DFT results

I⁻ production by DEA to gas-phase SnHI with SnH as the neutral fragment was studied in r²SCAN-D4//ωB97X-D3(BJ) (remark: not checked against measurements), where its thermochemical threshold energy at 0 K equals -0.27 eV.

Zn-substituted InAs (F-43m, 1.56% Zn occupancy on the In site, 2.8×10²⁰ cm⁻³) (periodic array of neutral dopants, at the undoped r2SCAN+rVV10 lattice, no spin-orbit coupling) was studied in DFT (r2SCAN) (remark: the same calculation in HSE06 missed its lab check), where its calculated change in the band gap on doping (between the host-like band edges) equals -0.002 eV.

gaseous SiMe(OMe)3 (name: trimethoxy(methyl)silane) was studied in B2GP-PLYP-D3(BJ)//ωB97X-D3(BJ) (remark: not checked against measurements), where its vertical ionization energy equals 10.24 eV and its adiabatic ionization energy equals 9.50 eV.

the gas-phase reaction Mo(NtBu)2I2 → Mo(NtBu)2I + I was studied in ωB97M-V//PBE0-D3(BJ), where its bond dissociation enthalpy at 298 K equals 266.0 kJ/mol, its Gibbs energy of reaction at 298 K and 1 bar equals 221 kJ/mol, its Gibbs energy of reaction at 500 K and 1 bar equals 189 kJ/mol and its Gibbs energy of reaction at 700 K and 1 bar equals 158 kJ/mol.

Mn substituting for Ga at the As core of a 30° Shockley partial in cubic GaAs (F-43m) (Burgers vector 1/6⟨112⟩, line along ⟨110⟩, glide plane (111), core structure: glide set, with its core atoms paired along the line, one defect per 16.0 Å of line) was studied in HSE06 on r²SCAN geometries (remark: the same calculation in r2SCAN missed its lab check in Si; includes the potential of a charged line, which depends on the cell), where its binding energy to the dislocation (positive if they attract, Fermi level 0.12 eV above the valence band) equals 0.66 eV and its binding energy to the dislocation (positive if they attract, Fermi level 0.93 eV above the valence band) equals 0.56 eV.

SiClCH3(ads) → SiCH3(ads) + Cl(ads) on Si-terminated tetragonal MoSi2(112) was studied in r²SCAN+rVV10//rev-vdW-DF2 (remark: the same calculation in rev-vdW-DF2 missed its lab check), where its activation barrier from the adsorbed reactant equals 0.37 eV.

Within rev-vdW-DF2, an ordered monolayer of the phosphonic acid C4H11O3P (R-PO(OH)2 → RPO3H* + H*, R = butyl, H* on a surface anion) on unmodified HfO2(-111) in the monoclinic phase (4.58 molecules per nm², 2 per cell) (remark: this kind of calculation missed its lab check; such changes were mostly too negative; a proton has passed between the heads, so the equation gives their average form) is found to have a change in work function on coating (the step in the vacuum level, with no band bending) of -1.43 eV.

Phosphorus replacing oxygen in alpha-Ga2O3 (R-3c) (charge -1, no free-carrier scattering, 1e20 defects/cm³) was studied in HSE06 (partly with r²SCAN force constants) + T-matrix and Boltzmann transport (remark: the same calculation in r2SCAN missed its lab check on dopants that give free carriers), where its mean phonon-defect scattering rate from the mass change alone (1.5 THz) equals 0.010 ns⁻¹, its mean phonon-defect scattering rate from the mass change alone (2 THz) equals 0.032 ns⁻¹, its mean phonon-defect scattering rate from the mass change alone (3 THz) equals 0.16 ns⁻¹, its mean phonon-defect scattering rate from the mass change alone (4 THz) equals 0.34 ns⁻¹, its mean phonon-defect scattering rate from the mass change alone (6 THz) equals 0.40 ns⁻¹ and its mean phonon-defect scattering rate from the mass change alone (8 THz) equals 13 ns⁻¹.

Al on N's site in wurtzite AlN (P63mc) (charge 0, spin 1, about C3v symmetry, nucleus: N with 4 Al at 1.86 to 1.92 Å, 3.4 Å from the atom with the most spin, mean of 3 alike) was studied in r²SCAN on HSE06 geometries (remark: in a test radical the isotropic part was over 25% off the all-electron value), where its isotropic ¹⁴N hyperfine coupling a equals 1.88 MHz and its axial ¹⁴N hyperfine coupling b (A∥ = a + 2b) equals 0.56 MHz.

Within r²SCAN+rVV10, BF3/TiN(100), clean surface (coverage 0.86 per nm², intact) is found to have a net Bader charge on the adsorbate of -0.11 e and a work function change on adsorption of 0.73 eV.

Within RPBE//rev-vdW-DF2, the reaction Ru(C2H5)Cp(CO)2* + O* → Ru(CH3CH)Cp(CO)2* + OH* on Ru(0001) precovered with 7.5 O per nm² (1.59 nm² cell) (remark: an adsorbed state may be short-lived) is found to have an activation barrier from the separately adsorbed reactants of 1.36 eV.

Within PBEsol (partly with r²SCAN force constants) + T-matrix and Boltzmann transport, lithium replacing beryllium in bromellite (BeO) (charge -1, no free-carrier scattering, 1e20 defects/cm³, averaged over directions) (remark: the same calculation in r2SCAN missed its lab check on dopants that give free carriers; the defect's scattering is probably a little low) is found to have a lattice thermal conductivity at 300 K (free paths limited by boundaries to 20 nm) of 48.2 W/(m K), a lattice thermal conductivity at 300 K (free paths limited by boundaries to 100 nm) of 114 W/(m K) and a lattice thermal conductivity at 300 K (free paths limited by boundaries to 1000 nm) of 194 W/(m K).